First-principles data

Formula  Symmetry  Functional  Remark  Formation energy [eV atom⁻¹]
trigonal S3 Se7 Ti1 Zr4  No. 156  DFT (LDA)  doubtful: it includes the strain energy of another functional's geometry  -1.38
trigonal As2 In4 N1 P1  No. 156  BEEF-vdW  -  0.02
InSnTe  R-3m  vdW-DF2  -  -0.22
rhombohedral Ca2 Cu1 I1 O2  No. 166  DFT-PBEsol  -  -2.07
tetragonal Al2 Ru4 Ti1 W1  No. 123  DFT-PBEsol  -  -0.64
cubic C1 N1 Nb2 Ti6  No. 225  DFT-r2SCAN  -  -0.59
Ag5Cu  Pmmm  MACE-MPA-0 (machine-learned potential)  -  0.05
hexagonal Ag1 O2 Y1  No. 194  DFT-r2SCAN  -  -2.49